DFT results

Within LAK on r2SCAN geometries, a Ga atom (bonded to 5 O; 3.65 Å from the defect) at interstitial H (charge +1; as a hydroxyl; nearest metals Ga at 2.5 Å, Zn at 2.6 Å, In at 2.7 Å, Zn at 2.8 Å and In at 3.0 Å) in amorphous In-Ga-Zn oxide (In:Ga:Zn = 2:1:1) (remark: such values missed their lab check; a learned potential made the glass; includes a lasting rearrangement of the glass) is found to have a quadrupole coupling C_Q of ⁷¹Ga of 20.9 MHz. a single Pd adatom on a 1-ML pseudomorphic Pd film on Cu(111) was studied in r2SCAN+rVV10 (remark: the added element's arrangement is assumed), where its distance to the nearest Pd atom (at the easiest hop's saddle) equals 2.55 Å, its height above the clean surface's outermost atom (at the easiest hop's saddle) equals 2.10 Å, its Bader charge (at the easiest hop's saddle) equals -0.01 e and its magnitude of its Hirshfeld spin moment (at the easiest hop's saddle) equals 0.00 μB.